DFT results

compound, symmetry, theory, cell volume per atom [A^3/atom]
orthorhombic VMn2Rh3Ge3, Ima2, PBE, 14.8
tetragonal RuCoGeSi, P4mm, PBEsol, 12.0